DFT results

1. substitutional zirconium at the Hf site in the 180° polarization domain wall lying on (010) in Pca2_1 HfO<sub>2</sub>, with the tetragonal pattern reversed and the polar layers in register, which is locally Pbca, at -2% biaxial strain across the polar axis, charge 0, defect at (0, 0, 0) of the non-polar parent's cell, one defect per 52 Å² of wall: r2SCAN+rVV10 distance from Zr to its nearest bonded neighbour at the lowest-energy domain-wall site 2.02 angstrom, net Bader charge of Zr at its preferred position at the wall 2.69 e, distance from Zr to its nearest bonded neighbor in the preferred domain 2.01 angstrom, Q<sub>B</sub>(Zr), lower-energy domain 2.69 e